First-principles data

| Formula | Symmetry | Case | Method | Remark | Specific surface energy [J/m^2] |
|---|---|---|---|---|---|
| AlLiSi₂N₄ | I4̄ | (103) surface | DFT (r2SCAN) | may be polar | 2.9 |
| AuPd | Pmma | (011) surface | DFT (r2SCAN) | - | 1.3 |